Computed values

ordered Ga$_{0.75}$Al$_{0.25}$P (P-4m2)
functional: PBE
ΔE$_f$: -0.47 eV atom⁻¹

PtTiTe$_4$ (P2/m), at 4 GPa
functional: PBE+D3(BJ)
N(E) within ~0.2 eV of E$_F$: 0.598 states/eV per atom
spin polarisation of the electronic states near the Fermi level: 11.10 %
highest spin magnetic moment among all atomic sites: 0.114 μ_B

ordered GaSe$_{0.75}$S$_{0.25}$ (P3m1)
functional: PET-OMat-S+D3(BJ) (machine-learned potential)
volume per atom: 23.7 Å³/atom

ordered Hf$_{0.5}$Ti$_{0.5}$SiO$_4$ (I-4m2)
functional: PBE
volume per atom: 10.5 Å³/atom

TiFeLaCaO$_6$ (F-43m)
functional: PBEsol
N(E) within ~0.2 eV of E$_F$: 0.376 states/eV per atom
spin polarisation of the electronic states near the Fermi level: -100 %
highest spin magnetic moment among all atomic sites: 0.930 μ_B

Al$_4$Pd (Ccce)
functional: LDA
remark: doubtful
N(E) within ~0.2 eV of E$_F$: 0.369 states/eV per atom

Co$_2$BeO$_3$ (Imm2), -3% biaxial strain in the (001) plane, other dimensions held
functional: PBE
mean nearest-neighbour (NN) spacing: 1.709 Å
shortest O–neighbor distance in the first coordination shell: 1.611 Å
longest center-to-vertex distance in the O coordination polyhedron: 1.663 Å

moissanite-6H (carborundum), started as P63mc (form 2)
functional: PBE
remark: doubtful: it includes the strain energy of another functional's geometry
ΔE$_f$: -0.23 eV atom⁻¹
experiment: formation enthalpy = -65.2 kJ/mol (6H, 298 K)

cadmium(II) telluride
functional: HSE06@PBE
calculated electronic band gap: 1.44 eV
experiment: band gap = 1.5 eV (zinc blende)

SnCd$_4$S$_3$Te$_2$ (I4mm)
functional: r2SCAN
volumetric mass density: 6.188 g cm⁻³
mean nearest-neighbour (NN) spacing: 2.672 Å
length of lattice vector a: 4.161 Å
c-axis lattice parameter: 28.51 Å
mean distance d$_{avg}$ of the 6 nearest atoms from the Cd site: 2.899 Å

Al$_2$CuAgNi$_2$ (Amm2), +1.2% biaxial strain in the (001) plane
functional: PBEsol
N(E) within ~0.2 eV of E$_F$: 0.385 states/eV per atom
strain energy E$_s$: 3.681 meV atom⁻¹
average in-plane stress (tensile positive): 3.288 GPa

WMnO4 (Cmmm)
functional: PBEsol
net magnetization: 0.71 μB/atom

Bi3AsSe6, sheet
functional: r2SCAN
directional harmonic mean hole mass ⟨1/m$_h$*⟩⁻¹: 1.218 m_0

W$_2$TaN$_3$ (P-62c), -1.2% biaxial strain in the (0001) plane
functional: PBE
N(E) within ~0.4 eV of E$_F$: 0.444 states/eV per atom
strain energy E$_s$: 7.309 meV atom⁻¹
average in-plane stress (tensile positive): -9.316 GPa

ZnS (P3m1)
functional: mBJ
calculated minimum direct energy gap: 3.837 eV
experiment: ZnS (zincblende, F-43m): band gap = 3.54 eV (300 K, direct)

Hf$_2$BiNaO$_6$ (R3), at 4 GPa
functional: LDA
effective mass of electrons: 0.54 m_0

Ti$_2$WHfO$_8$ (C222), +3% biaxial strain in the (001) plane
functional: PBEsol
net magnetization: 0.13 μB/atom

hexagonal MnNiGe (P63/mmc), -1% biaxial strain in the (0001) plane
functional: PBE
volume per atom: 12.5 Å³/atom

Ruddlesden-Popper Sr2ZrO4 (I4/mmm), +1% uniaxial strain along [110], other dimensions held
functional: rigid-ion Morse (force field)
strain energy E$_s$: 1.046 meV atom⁻¹
σ$_{uniaxial}$ (tensile > 0): 2.102 GPa

ZrSnCa$_2$O$_6$ (Fm-3m)
functional: PBE
ΔE$_f$: -2.64 eV atom⁻¹

AlAgCaLi (F-43m)
functional: r2SCAN
calculated electronic band gap: 0.00 eV

aluminum orthoniobate (P-4m2), at 20 GPa
functional: PBEsol
remark: doubtful
directional harmonic mean hole mass ⟨1/m$_h$*⟩⁻¹: 1.152 m_0

B$_2$NP (R3m)
functional: PET-OMAD-S (machine-learned potential)
c$_{44}$: 177.7 GPa

SnGeSeTe (Pmc21), -2% biaxial strain in the (100) plane
functional: r²SCAN+rVV10
remark: doubtful
effective mass of electrons: 0.21 m_0